First-principles data

Bi2Te (space group P-3m1) / r²SCAN+rVV10 / photon-energy span of the hyperbolic band 0.00 eV / metric chroma (C*) 4 / color coordinate L* 88 / CIELAB red–green component -3 / b* -3 / flat-surface absorptance averaged over the solar spectrum 34 %